Simulation summary

bcc Fe (Im-3m)
functional: SevenNet-l3i5 (machine-learned potential)
Hill shear modulus: 56.67 GPa
polycrystalline Young's modulus (Hill): 143.7 GPa
elastic modulus C11: 134.7 GPa
elastic modulus C12: 87.26 GPa
elastic modulus C44: 100.2 GPa
measured: shear modulus 82 GPa (polycrystal, electrolytic), Young's modulus 207 GPa (annealed), C11 228 GPa (single crystal, 298 K, adiabatic), C12 135 GPa (α, single crystal, 298 K), C44 118 GPa (single crystal, 300 K)

InBAs2 (P-4m2)
functional: PET-OMat-S (machine-learned potential)
Hill shear modulus: 34.62 GPa
polycrystalline Young's modulus (Hill): 89.88 GPa
elastic modulus C11: 117.9 GPa
elastic modulus C12: 44.13 GPa
elastic modulus C13: 56.73 GPa
elastic modulus C33: 118.0 GPa

half-Heusler ScNiSb
functional: LDA
Hill shear modulus: 76.63 GPa
polycrystalline Young's modulus (Hill): 190.6 GPa
elastic modulus C11: 232.7 GPa
elastic modulus C12: 69.71 GPa
elastic modulus C44: 73.56 GPa

Cd3 Se1 Te2 (Imm2, orthorhombic)
functional: Stillinger-Weber (force field)
Hill shear modulus: 22.87 GPa
polycrystalline Young's modulus (Hill): 58.85 GPa
ν_VRH: 0.286
longitudinal wave velocity of the polycrystalline aggregate: 3.614 km s⁻¹
transverse elastic wave velocity in the polycrystal: 1.977 km s⁻¹
Debye temperature (elastic): 207.3 K